Simulation summary

Ti3Pt (Pm-3n, #223), -1% biaxial strain in the (111) plane by MS-B86bl -> electronic density of states near the Fermi level (within about 0.2 eV) 1.186 states/eV per atom, strain energy 2.799 meV/atom, average in-plane normal stress (+ tensile, − compressive) -2.462 GPa
Ti2MoAl2 (Amm2, #38) by HSE -> electronic density of states near the Fermi level (within about 0.2 eV) 0.539 states/eV per atom
ZrSbSe (Immm) by MS-PBEl -> electronic density of states near the Fermi level (within about 0.2 eV) 0.188 states/eV per atom
YPd2Ge2 (I4/mmm, #139), +1% uniaxial strain along [100] by GGA-PBEsol -> electronic density of states near the Fermi level (within about 0.2 eV) 0.509 states/eV per atom, strain energy 0.471 meV/atom, applied uniaxial stress (σ > 0 for tension) 0.980 GPa
Zn3Al (C2/m, #12), +2% biaxial strain in the (010) plane by r²SCAN-L -> electronic density of states near the Fermi level (within about 0.2 eV) 0.299 states/eV per atom, average in-plane normal stress (+ tensile, − compressive) 1.593 GPa
LaPt4Zn2 (I4/mmm, #139), on the lattice of LaNi4Zn2 by AM05 -> electronic density of states near the Fermi level (within about 0.2 eV) 0.448 states/eV per atom
SnCN2 (P63/mmc, #194) by GGA-PBEsol -> electronic density of states near the Fermi level (within about 0.2 eV) 0.059 states/eV per atom
Ru2Cu (I4/mmm, #139) by r²SCAN-L -> electronic density of states near the Fermi level (within about 0.2 eV) 0.759 states/eV per atom, Fermi-surface average of vF 4.938 10⁵ m/s